UCa2Tl3Se6 (space group C2/m) / r²SCAN+rVV10 / formation energy: -1.38 eV/atom
Ir4NiW5 (space group P4/mmm) / DFT-r2SCAN / reflectance (450 nm): 58 % / reflectance (550 nm): 57 % / reflectance (633 nm): 59 % / reflectance (650 nm): 59 %